Calculated properties

SOGGA predicts that a neutral vacant carbon site (Va_{C}) (next to 6 Zr) in ScZrSnC in P-3m1, #164 (vs. pure elements, 32 atoms/cell) (remark: doubtful: it includes the strain energy of another functional's geometry) has an E_f of 3.09 eV.
OFR2 predicts that a neutral vacant platinum site (Va_{Pt}) (4-fold site) in La2MnPt3As4 in P-4m2, #115 (calculated in a cell of 30 atoms) (remark: not the ground state) has a DOS within ~0.4 eV of EF of 0.453 states/eV per atom, a spin polarisation in the vicinity of the Fermi level of -25.24 %, a cell spin magnetic moment of 11.6 μ_B and a highest spin moment of any atom of 3.606 μ_B.